Computed values

Task: estimate the PET-OMat-S (machine-learned potential) result for Cd1 Pb3 S2 Se2 (R-3m) (4/4 superlattice).
Answer: Voigt–Reuss–Hill shear modulus 16.87 GPa, modulus of elasticity (Hill average) 45.66 GPa, C11 68.66 GPa, C12 44.64 GPa, C13 41.01 GPa and C33 77.39 GPa